DFT results

Task: estimate the HSE06 result for the (100) facet of yttrium copper arsenide YCuAs2 (I4/mmm) (t_film = 7.7 Å).
Answer: vacuum work function 4.58 eV

Q: What does PBEsol give for the (11-20) facet of potassium palladium arsenide K4PdAs2 (R-3m) (t_film = 8.3 Å)?
A: The vacuum work function is 2.85 eV.